First-principles data

Formula, Space group, Method, Result, measured
Ag5 Yb1, F4̄3m, "PBEsol, Reuss's bound at 300 K", Reuss-averaged bulk modulus at 300 K (PBEsol) 83.4 GPa, -
AgAlI4, Cmcm, r²SCAN+rVV10, volume 36.2 Å³ per atom, -
smithsonite (zinc(II) carbonate), -, r2SCAN, ΔH_f -1.57 eV per atom, "formation enthalpy -812.78 kJ/mol (smithsonite, 298 K)"
Si2 Zr3, P4/mbm, "a learned potential, quasi-harmonic to first order, on a structure that the potential relaxed and DFT didn't", "α_L (directional avg., 300 K, ML potential) 7.1 ppm/°C; mean α_L (ML potential, 300–1000 K) 7.7 ppm/°C; mean Grüneisen constant at 300 K using a machine-learned force field 1.47; MLIP-predicted isochoric thermal pressure coefficient at 300 K 2.96 MPa/K; lattice thermal expansion coefficient (1/a)(da/dT) at 300 K with an ML potential 6.4 ppm/°C; α_b (300 K, MLIP) 6.4 ppm/°C", -